DFT results

## Y-doped wurtzite Al0.83Sc0.17N with Y on 16.7% of cation sites, stress-free, one quasi-random Al32Sc8Y8N48 cell
hybrid DFT (HSE06) results
remark: not checked against measurements
a-axis lattice constant: 3.309 angstrom
lattice constant c: 5.073 angstrom

## t-Hf0.5Zr0.5O2 (space group P42/nmc) co-doped with 12.5% La and 6.25% Ge on cation sites plus 3.12% compensating V_O per O site, stress-free, one quasi-random Hf13Zr13La4Ge2O62 cell
DFT (PBEsol) results
remark: the same calculation in r2SCAN+rVV10 missed its lab check; the tetragonal cell is distorted, and is tetragonal only on average
ΔE vs. Pca2_1: -28.4 meV per formula unit

## Sn in place of one Rh atom 4.5 Å below the stepped Rh(211) surface
RPBE on rescaled rev-vdW-DF2 geometries results
remark: the same calculation in rev-vdW-DF2 missed its lab check on pure metals
Sn-for-Rh substitution energy vs. α-Sn(s) and Rh(s): -0.35 eV

## diamond (C), Mo_i, neutral
HSE06 (partly with r2SCAN force constants) + T-matrix and Boltzmann transport results
remark: the same calculation in r2SCAN missed its lab check; rough, as it's largely extrapolated to long waves; from a small supercell, whose images affect the defect strongly
lattice part of the thermal conductivity at room temperature with 1 × 10²¹ defects per cm³: 123 W/m·K

## gaseous (CH3)2NNH2, 10 Pa in 100 Pa of N2
unimolecular rate theory on PBE0-D3(BJ) results
remark: the same calculation in ωB97M-V missed its lab check on main-group rates
decadic logarithm of the maximum total rate coefficient for single-step unimolecular decomposition in s⁻¹ at 100 °C: -15.7
decadic logarithm of the maximum total rate coefficient for single-step unimolecular decomposition in s⁻¹ at 200 °C: -8.5
decadic logarithm of the maximum total rate coefficient for single-step unimolecular decomposition in s⁻¹ at 300 °C: -4.0
decadic logarithm of the maximum total rate coefficient for single-step unimolecular decomposition in s⁻¹ at 400 °C: -1.1
T at which k_uni,max = 0.01 s⁻¹ (upper bound, all one-step unimolecular decomposition channels): 365 °C

## β-Ga2O3 (C2/m) with 4.17% Mo occupancy of the Ga sublattice (N_Mo = 1.6×10²¹ cm⁻³), periodic array of neutral dopants, site beside 6 O, at the undoped r2SCAN lattice, no spin-orbit coupling
DFT (r2SCAN) results
remark: not checked against measurements
theoretical mean energy of the second-lowest majority-spin Mo d level in the gap (above the valence band edge): 2.71 eV
theoretical bottom of the second-lowest majority-spin Mo d level in the gap (above the valence band edge): 2.64 eV
theoretical top of the second-lowest majority-spin Mo d level in the gap (above the valence band edge): 2.77 eV
filling of the second-lowest majority-spin Mo d level in the gap: 100 %
share on Mo of the second-lowest majority-spin Mo d level in the gap: 79 %

## half-monolayer (2×1) phase of O in triply coordinated sites on Mo(110), surface Mo atom (bonded to O and 10 Mo, and to 2 C of the adsorbate; 0.9 Å below the adsorbate-free surface's top heavy atom) beside intact adsorbed CoCp(CO)2, coverage 0.89 per nm²
PBEsol ΔSCF on r2SCAN+rVV10 geometries results
remark: its lab check passed, but had no case like this
Fermi-referenced Mo 3d5/2 XPS binding energy calibrated to a single measured peak: 228.29 eV
XPS chemical shift of Mo 3d5/2 from the substrate component: 0.39 eV

## hydrogen interstitial (H_i) in a-In-Ga-Zn-O with In:Ga:Zn = 2:1:3, 162-atom sample no. 7
r2SCAN + transition-state theory results
remark: a learned potential made the glass; not checked against measurements
D_H/D_D at 100 °C: 4.4
D_H/D_D at 200 °C: 2.7
D_H/D_D at 300 °C: 2.2
D_H/D_D at 400 °C: 1.9